Relaxed structures from a DFT study of interstitial Cu at the Al core of the 30° Shockley partial in AlSb (F-43m)

They can include metastable forms and reference structures, such as a clean host or a free molecule. Learned potentials proposed many of the starting structures, and made any amorphous part.

The defect in the perfect supercell (Al288CuSb288, charge +3), relaxed in r2SCAN:
577
Lattice="22.7057 -21.4071 0 22.7057 21.4071 0 0 0 17.4789" pbc="T T T"
Al 37.842 0.004 -0.001
Sb 17.67 6.237 0.009
Al 12.613 7.131 0.003
Sb 20.183 9.812 0.002
Al 15.129 10.691 0.008
Sb 15.12 13.395 0.025
Sb 22.712 13.373 0.009
Al 17.668 14.286 0.011
Al 20.186 17.844 0.004
Al 21.445 -17.839 2.182
Sb 21.446 -15.163 2.181
Sb 29.013 -15.164 2.18
Al 16.399 -14.272 2.182
Al 23.968 -14.273 2.181
Sb 16.4 -11.595 2.181
Sb 23.968 -11.595 2.18
Sb 31.536 -11.597 2.179
Al 11.355 -10.705 2.182
Al 18.922 -10.705 2.181
Al 26.49 -10.705 2.181
Sb 11.355 -8.028 2.181
Sb 18.923 -8.028 2.18
Sb 26.491 -8.027 2.18
Sb 34.045 -8.033 2.179
Al 13.877 -7.138 2.181
Al 21.445 -7.138 2.181
Al 29.011 -7.135 2.181
Al 36.542 -7.109 2.249
Sb 6.309 -4.459 2.181
Sb 13.878 -4.461 2.18
Sb 21.445 -4.461 2.18
Sb 29.012 -4.458 2.181
Sb 36.583 -4.444 2.179
Al 8.832 -3.57 2.181
Al 16.4 -3.572 2.181
Al 23.967 -3.57 2.181
Al 31.532 -3.565 2.183
Al 39.11 -3.562 2.186
Sb 1.263 -0.89 2.182
Sb 8.832 -0.892 2.18
Sb 16.4 -0.894 2.18
Sb 23.968 -0.892 2.18
Sb 31.535 -0.889 2.181
Sb 39.106 -0.888 2.181
Al 3.787 -0.001 2.182
Al 11.354 -0.004 2.181
Al 18.923 -0.006 2.181
Al 26.49 -0.002 2.182
Al 34.057 0.002 2.182
Al 41.629 0.003 2.183
Sb 3.786 2.677 2.18
Sb 11.354 2.674 2.18
Sb 18.924 2.673 2.182
Sb 26.491 2.676 2.181
Sb 34.06 2.678 2.181
Sb 41.628 2.678 2.181
Al 6.308 3.565 2.181
Al 13.876 3.56 2.182
Al 21.446 3.564 2.18
Al 29.013 3.567 2.182
Al 36.582 3.569 2.183
Sb 13.875 6.24 2.183
Sb 21.447 6.243 2.181
Sb 29.015 6.244 2.181
Sb 36.583 6.245 2.181
Al 8.829 7.132 2.182
Al 16.393 7.131 2.186
Al 23.971 7.131 2.182
Al 31.537 7.134 2.182
Sb 16.406 9.812 2.183
Sb 23.969 9.81 2.182
Sb 31.538 9.812 2.181
Al 11.352 10.696 2.185
Al 18.927 10.699 2.189
Al 26.493 10.701 2.181
Sb 18.924 13.374 2.184
Sb 26.492 13.379 2.183
Al 21.446 14.277 2.187
Al 29.016 14.27 2.182
Sb 21.447 16.951 2.184
Al 23.972 17.841 2.183
Sb 22.707 -18.729 4.366
Al 25.23 -17.84 4.366
Sb 17.661 -15.162 4.366
Sb 25.23 -15.163 4.365
Al 20.184 -14.272 4.366
Al 27.752 -14.273 4.366
Sb 12.616 -11.595 4.366
Sb 20.185 -11.595 4.365
Sb 27.753 -11.595 4.364
Al 15.138 -10.705 4.367
Al 22.706 -10.705 4.366
Al 30.274 -10.705 4.366
Sb 15.139 -8.028 4.365
Sb 22.707 -8.028 4.365
Sb 30.273 -8.028 4.365
Al 10.093 -7.138 4.366
Al 17.661 -7.138 4.366
Al 25.229 -7.137 4.366
Al 32.79 -7.132 4.372
Sb 10.093 -4.46 4.365
Sb 17.662 -4.461 4.365
Sb 25.229 -4.459 4.365
Sb 32.796 -4.457 4.366
Sb 40.369 -4.455 4.368
Al 5.048 -3.569 4.367
Al 12.616 -3.571 4.366
Al 20.183 -3.571 4.366
Al 27.75 -3.568 4.366
Al 35.315 -3.562 4.372
Sb 5.048 -0.891 4.366
Sb 12.616 -0.893 4.365
Sb 20.184 -0.893 4.365
Sb 27.752 -0.891 4.366
Sb 35.321 -0.888 4.366
Sb 42.891 -0.888 4.367
Al 0.002 0.001 4.367
Al 7.57 -0.003 4.366
Al 15.138 -0.005 4.365
Al 22.706 -0.003 4.365
Al 30.273 0.001 4.367
Al 37.843 0.002 4.367
Sb 7.57 2.675 4.365
Sb 15.139 2.673 4.365
Sb 22.707 2.675 4.365
Sb 30.275 2.678 4.366
Sb 37.844 2.678 4.366
Al 10.092 3.563 4.366
Al 17.66 3.563 4.365
Al 25.23 3.565 4.366
Al 32.797 3.568 4.367
Al 40.366 3.569 4.367
Sb 10.091 6.241 4.365
Sb 17.662 6.242 4.365
Sb 25.23 6.243 4.366
Sb 32.799 6.245 4.366
Al 12.612 7.129 4.368
Al 20.184 7.13 4.366
Al 27.753 7.134 4.367
Al 35.321 7.135 4.367
Sb 12.613 9.808 4.367
Sb 20.187 9.809 4.37
Sb 27.753 9.812 4.366
Al 15.133 10.695 4.368
Al 22.709 10.702 4.367
Al 30.276 10.702 4.367
Sb 15.147 13.373 4.377
Sb 22.707 13.38 4.367
Sb 30.276 13.38 4.366
Al 17.666 14.279 4.369
Al 25.231 14.272 4.367
Sb 25.231 16.949 4.367
Al 20.187 17.844 4.37
Sb 29.013 -15.164 6.55
Sb 23.969 -11.595 6.55
Sb 31.535 -11.597 6.55
Sb 13.877 -4.461 6.55
Sb 21.446 -4.461 6.55
Sb 8.832 -0.893 6.55
Sb 16.4 -0.894 6.549
Sb 23.968 -0.892 6.55
Sb 11.354 2.674 6.549
Sb 18.922 2.675 6.549
Sb 13.877 6.24 6.549
Sb 21.446 6.241 6.55
Sb 16.401 9.808 6.55
Al 21.445 -17.839 6.551
Sb 21.446 -15.162 6.55
Al 16.399 -14.272 6.552
Al 23.968 -14.273 6.551
Sb 16.4 -11.595 6.551
Al 11.354 -10.705 6.551
Al 18.922 -10.705 6.551
Al 26.491 -10.705 6.551
Sb 11.354 -8.028 6.551
Sb 18.923 -8.028 6.55
Sb 26.491 -8.027 6.55
Sb 34.058 -8.029 6.551
Al 13.877 -7.138 6.551
Al 21.445 -7.138 6.551
Al 29.011 -7.136 6.551
Al 36.574 -7.13 6.553
Sb 6.309 -4.459 6.551
Sb 29.013 -4.459 6.55
Sb 36.583 -4.456 6.551
Al 8.832 -3.57 6.551
Al 16.4 -3.572 6.551
Al 23.967 -3.57 6.551
Al 31.533 -3.566 6.551
Al 39.104 -3.562 6.552
Sb 1.264 -0.89 6.551
Sb 31.536 -0.89 6.551
Sb 39.106 -0.888 6.551
Al 3.786 -0.001 6.551
Al 11.354 -0.004 6.55
Al 18.922 -0.004 6.55
Al 26.49 -0.002 6.551
Al 34.057 0.001 6.552
Al 41.629 0.003 6.552
Sb 3.786 2.677 6.55
Sb 26.491 2.676 6.55
Sb 34.06 2.678 6.551
Sb 41.629 2.679 6.551
Al 6.308 3.565 6.551
Al 13.876 3.562 6.55
Al 21.445 3.563 6.55
Al 29.013 3.567 6.551
Al 36.582 3.568 6.552
Sb 29.014 6.245 6.551
Sb 36.583 6.245 6.551
Al 8.829 7.132 6.55
Al 16.398 7.13 6.551
Al 23.969 7.133 6.551
Al 31.537 7.134 6.552
Sb 23.97 9.811 6.55
Sb 31.537 9.812 6.551
Al 11.349 10.701 6.55
Al 18.922 10.702 6.55
Al 26.493 10.702 6.551
Sb 18.925 13.379 6.55
Sb 26.491 13.38 6.551
Al 21.448 14.273 6.552
Al 29.014 14.27 6.551
Sb 21.448 16.949 6.551
Al 23.971 17.841 6.552
Sb 22.707 -18.729 8.735
Al 25.23 -17.84 8.736
Sb 17.661 -15.162 8.736
Sb 25.23 -15.163 8.735
Al 20.184 -14.273 8.736
Al 27.752 -14.273 8.735
Sb 12.616 -11.595 8.735
Sb 20.184 -11.595 8.735
Sb 27.753 -11.595 8.735
Al 15.138 -10.705 8.736
Al 22.706 -10.706 8.735
Al 30.274 -10.705 8.735
Sb 15.139 -8.028 8.735
Sb 22.707 -8.028 8.735
Sb 30.273 -8.028 8.736
Al 10.093 -7.138 8.736
Al 17.661 -7.138 8.736
Al 25.229 -7.137 8.736
Al 32.791 -7.132 8.732
Sb 10.093 -4.46 8.735
Sb 17.662 -4.461 8.735
Sb 25.229 -4.46 8.735
Sb 32.796 -4.457 8.736
Sb 40.369 -4.455 8.734
Al 5.048 -3.569 8.736
Al 12.616 -3.571 8.736
Al 20.183 -3.571 8.735
Al 27.75 -3.568 8.735
Al 35.315 -3.563 8.733
Sb 5.048 -0.891 8.735
Sb 12.616 -0.894 8.734
Sb 20.184 -0.893 8.734
Sb 27.752 -0.891 8.735
Sb 35.321 -0.889 8.737
Sb 42.891 -0.888 8.736
Al 0.002 0.001 8.736
Al 7.57 -0.003 8.736
Al 15.138 -0.005 8.735
Al 22.706 -0.003 8.736
Al 30.273 0.001 8.736
Al 37.843 0.002 8.736
Sb 7.57 2.675 8.735
Sb 15.139 2.673 8.734
Sb 22.707 2.675 8.735
Sb 30.275 2.678 8.735
Sb 37.844 2.678 8.736
Al 10.092 3.563 8.735
Al 17.66 3.562 8.735
Al 25.229 3.565 8.736
Al 32.797 3.568 8.736
Al 40.366 3.569 8.736
Sb 10.091 6.241 8.734
Sb 17.662 6.242 8.734
Sb 25.23 6.243 8.735
Sb 32.799 6.245 8.736
Al 12.612 7.129 8.732
Al 20.185 7.13 8.734
Al 27.753 7.134 8.736
Al 35.321 7.135 8.736
Sb 12.613 9.807 8.732
Sb 20.188 9.808 8.73
Sb 27.753 9.812 8.736
Al 15.132 10.695 8.732
Al 22.71 10.702 8.735
Al 30.276 10.702 8.736
Sb 15.147 13.373 8.729
Sb 22.708 13.379 8.735
Sb 30.276 13.38 8.735
Al 17.665 14.279 8.733
Al 25.231 14.272 8.736
Sb 25.231 16.949 8.735
Al 20.186 17.844 8.734
Al 21.445 -17.839 10.921
Sb 21.446 -15.163 10.92
Sb 29.014 -15.164 10.919
Al 16.399 -14.272 10.921
Al 23.968 -14.273 10.921
Sb 16.4 -11.595 10.92
Sb 23.968 -11.595 10.92
Sb 31.536 -11.597 10.92
Al 11.354 -10.705 10.921
Al 18.922 -10.705 10.921
Al 26.49 -10.705 10.92
Sb 11.354 -8.028 10.92
Sb 18.923 -8.028 10.92
Sb 26.491 -8.027 10.92
Sb 34.047 -8.033 10.923
Al 13.877 -7.138 10.921
Al 21.445 -7.138 10.92
Al 29.011 -7.135 10.921
Al 36.546 -7.112 10.863
Sb 6.309 -4.459 10.92
Sb 13.877 -4.461 10.919
Sb 21.445 -4.461 10.919
Sb 29.012 -4.458 10.92
Sb 36.584 -4.446 10.924
Al 8.832 -3.57 10.921
Al 16.4 -3.572 10.92
Al 23.967 -3.57 10.92
Al 31.532 -3.565 10.92
Al 39.11 -3.562 10.916
Sb 1.264 -0.89 10.92
Sb 8.832 -0.893 10.92
Sb 16.4 -0.894 10.919
Sb 23.968 -0.893 10.919
Sb 31.535 -0.889 10.921
Sb 39.106 -0.888 10.921
Al 3.787 -0.001 10.921
Al 11.354 -0.004 10.92
Al 18.922 -0.006 10.92
Al 26.49 -0.002 10.92
Al 34.057 0.002 10.921
Al 41.629 0.003 10.92
Sb 3.786 2.677 10.92
Sb 11.354 2.674 10.919
Sb 18.924 2.673 10.917
Sb 26.491 2.676 10.919
Sb 34.059 2.678 10.921
Sb 41.628 2.678 10.921
Al 6.308 3.565 10.92
Al 13.876 3.56 10.918
Al 21.446 3.563 10.921
Al 29.013 3.567 10.921
Al 36.581 3.569 10.921
Sb 13.875 6.239 10.916
Sb 21.447 6.243 10.919
Sb 29.015 6.244 10.92
Sb 36.583 6.245 10.921
Al 8.829 7.132 10.919
Al 16.394 7.13 10.914
Al 23.971 7.131 10.92
Al 31.537 7.134 10.921
Sb 16.406 9.811 10.915
Sb 23.969 9.81 10.919
Sb 31.538 9.812 10.92
Al 11.351 10.696 10.916
Al 18.927 10.699 10.911
Al 26.493 10.701 10.922
Sb 18.926 13.374 10.915
Sb 26.492 13.379 10.919
Al 21.447 14.277 10.916
Al 29.016 14.27 10.921
Sb 21.448 16.951 10.918
Al 23.972 17.841 10.92
Sb 22.707 -18.73 13.105
Al 25.23 -17.841 13.105
Sb 17.661 -15.162 13.105
Sb 25.23 -15.163 13.105
Al 20.183 -14.272 13.106
Al 27.752 -14.273 13.105
Sb 12.616 -11.595 13.105
Sb 20.184 -11.596 13.105
Sb 27.752 -11.595 13.104
Al 15.138 -10.705 13.106
Al 22.706 -10.705 13.105
Al 30.272 -10.704 13.103
Sb 15.139 -8.028 13.105
Sb 22.707 -8.028 13.104
Sb 30.273 -8.027 13.106
Al 10.094 -7.138 13.106
Al 17.661 -7.139 13.105
Al 25.228 -7.137 13.105
Al 32.791 -7.129 13.108
Sb 10.093 -4.46 13.105
Sb 17.662 -4.461 13.104
Sb 25.229 -4.46 13.104
Sb 32.794 -4.455 13.106
Sb 40.365 -4.45 13.109
Al 5.05 -3.568 13.106
Al 12.616 -3.572 13.105
Al 20.183 -3.572 13.105
Al 27.749 -3.568 13.105
Al 35.312 -3.562 13.108
Sb 5.048 -0.891 13.105
Sb 12.616 -0.894 13.104
Sb 20.185 -0.894 13.104
Sb 27.752 -0.891 13.105
Sb 35.32 -0.888 13.107
Sb 42.89 -0.889 13.105
Al 0.002 0.001 13.105
Al 7.571 -0.002 13.105
Al 15.139 -0.007 13.105
Al 22.707 -0.004 13.105
Al 30.273 0.001 13.106
Al 37.842 0.004 13.105
Sb 7.57 2.676 13.104
Sb 15.138 2.672 13.103
Sb 22.708 2.674 13.104
Sb 30.275 2.678 13.105
Sb 37.844 2.679 13.105
Al 10.093 3.564 13.104
Al 17.662 3.554 13.104
Al 25.23 3.564 13.105
Al 32.797 3.568 13.106
Al 40.366 3.569 13.106
Sb 10.092 6.243 13.104
Sb 17.669 6.238 13.091
Sb 25.232 6.242 13.104
Sb 32.799 6.245 13.105
Al 12.613 7.13 13.097
Al 20.192 7.13 13.107
Al 27.754 7.133 13.106
Al 35.321 7.135 13.106
Sb 12.609 9.811 13.108
Sb 20.184 9.811 13.097
Sb 27.754 9.811 13.105
Al 15.13 10.689 13.092
Al 22.712 10.695 13.107
Al 30.277 10.702 13.106
Sb 15.127 13.391 13.084
Sb 22.712 13.374 13.094
Sb 30.276 13.379 13.105
Al 17.671 14.287 13.089
Al 25.238 14.273 13.105
Sb 25.231 16.949 13.104
Al 20.186 17.844 13.099
Al 21.445 -17.839 15.291
Sb 21.446 -15.163 15.29
Sb 29.013 -15.164 15.289
Al 16.399 -14.272 15.291
Al 23.968 -14.273 15.29
Sb 16.4 -11.595 15.29
Sb 23.968 -11.595 15.289
Sb 31.53 -11.598 15.289
Al 11.355 -10.705 15.291
Al 18.922 -10.705 15.29
Al 26.49 -10.705 15.29
Al 34.048 -10.708 15.289
Sb 11.355 -8.028 15.29
Sb 18.923 -8.028 15.289
Sb 26.49 -8.027 15.289
Sb 34.054 -8.033 15.29
Al 13.877 -7.138 15.29
Al 21.445 -7.138 15.29
Al 29.01 -7.135 15.29
Al 36.562 -7.12 15.292
Sb 6.309 -4.459 15.29
Sb 13.877 -4.461 15.289
Sb 21.445 -4.461 15.289
Sb 29.011 -4.458 15.29
Sb 36.586 -4.45 15.29
Al 8.832 -3.57 15.29
Al 16.4 -3.572 15.29
Al 23.967 -3.57 15.29
Al 31.53 -3.564 15.291
Al 39.104 -3.554 15.291
Sb 1.263 -0.889 15.29
Sb 8.832 -0.892 15.289
Sb 16.4 -0.894 15.289
Sb 23.968 -0.893 15.289
Sb 31.535 -0.888 15.29
Sb 39.105 -0.883 15.29
Al 3.787 -0.001 15.291
Al 11.354 -0.005 15.29
Al 18.923 -0.007 15.29
Al 26.49 -0.002 15.29
Al 34.056 0.003 15.291
Al 41.629 0.003 15.291
Sb 3.786 2.676 15.29
Sb 11.352 2.673 15.289
Sb 18.924 2.672 15.289
Sb 26.492 2.676 15.29
Sb 34.059 2.679 15.29
Sb 41.629 2.679 15.29
Al 6.308 3.565 15.29
Al 13.876 3.554 15.289
Al 21.447 3.561 15.29
Al 29.014 3.567 15.291
Al 36.581 3.569 15.291
Sb 13.861 6.237 15.289
Sb 21.45 6.24 15.289
Sb 29.015 6.244 15.29
Sb 36.583 6.245 15.29
Al 16.4 7.043 15.291
Al 8.829 7.131 15.29
Al 23.973 7.13 15.29
Al 31.537 7.134 15.291
Sb 16.399 9.766 15.288
Sb 23.972 9.808 15.29
Sb 31.538 9.812 15.29
Al 18.938 10.69 15.289
Al 26.495 10.701 15.291
Cu 16.405 12.459 15.312
Sb 18.953 13.393 15.288
Sb 26.493 13.379 15.29
Al 21.52 14.296 15.292
Al 29.017 14.27 15.291
Sb 21.443 16.961 15.291
Al 23.976 17.842 15.291
Sb 22.707 -18.73 17.475
Al 25.23 -17.841 17.475
Sb 17.661 -15.162 17.475
Sb 25.23 -15.163 17.474
Al 20.183 -14.272 17.475
Al 27.752 -14.273 17.475
Sb 12.616 -11.595 17.475
Sb 20.184 -11.595 17.474
Sb 27.752 -11.595 17.474
Al 15.139 -10.705 17.476
Al 22.706 -10.705 17.475
Al 30.272 -10.704 17.476
Sb 15.139 -8.028 17.475
Sb 22.707 -8.028 17.474
Sb 30.274 -8.027 17.474
Al 10.094 -7.138 17.476
Al 17.661 -7.138 17.475
Al 25.228 -7.137 17.475
Al 32.791 -7.129 17.473
Sb 10.093 -4.46 17.475
Sb 17.662 -4.461 17.474
Sb 25.229 -4.46 17.474
Sb 32.794 -4.455 17.474
Sb 40.364 -4.451 17.471
Al 5.05 -3.568 17.476
Al 12.616 -3.571 17.475
Al 20.184 -3.572 17.475
Al 27.749 -3.568 17.475
Al 35.312 -3.563 17.474
Sb 5.048 -0.891 17.475
Sb 12.616 -0.894 17.474
Sb 20.185 -0.894 17.474
Sb 27.752 -0.891 17.475
Sb 35.32 -0.888 17.475
Sb 42.889 -0.889 17.476
Al 0.002 0 17.477
Al 7.571 -0.002 17.475
Al 15.139 -0.007 17.475
Al 22.707 -0.004 17.475
Al 30.273 0.001 17.476
Sb 7.57 2.676 17.474
Sb 15.138 2.672 17.475
Sb 22.708 2.674 17.474
Sb 30.275 2.678 17.475
Sb 37.844 2.679 17.476
Al 10.093 3.564 17.476
Al 17.662 3.553 17.476
Al 25.23 3.564 17.475
Al 32.797 3.568 17.476
Al 40.366 3.569 17.476
Sb 10.091 6.244 17.474
Sb 25.232 6.242 17.475
Sb 32.799 6.245 17.475
Al 20.192 7.131 17.473
Al 27.754 7.133 17.476
Al 35.321 7.135 17.476
Sb 12.609 9.812 17.469
Sb 27.754 9.811 17.475
Al 22.712 10.695 17.473
Al 30.277 10.702 17.476
Sb 30.276 13.38 17.475
Al 25.239 14.273 17.476
Sb 25.231 16.949 17.476
